SiO₂(101) (α-cristobalite, 4.9 single silanols/nm²), band of the C-C stretch of CH3 bonded to C (the 3rd highest in wavenumber of 3 such; 2 modes per cell) at the reacting site after the step O-H* + Mo(NtBu)2(NMe2)2 → O-Mo(NtBu)2(NMe2)* + HNMe2, slab model with a cell area of 1.6 nm² by PBEsol (remark: the product may have lower forms) -> mean length of the stretching bonds 1.530 Å